InN (P63mc) with Ge on 1.39% of the In sites (4.5×10²⁰ cm⁻³), periodic array of neutral dopants, at the undoped r2SCAN lattice, no spin-orbit coupling
functional: r2SCAN
remark: the same calculation in HSE06 missed its lab check
band-filling shift of the absorption edge for as many electrons in the rigid bands of the dopant-free host: 1.357 eV
optical effective mass of the undoped host in the rigid-band approximation at the same electron concentration: 0.334 m₀
unscreened Drude plasma frequency of the pure host with equivalent rigid-band electron doping: 1.36 eV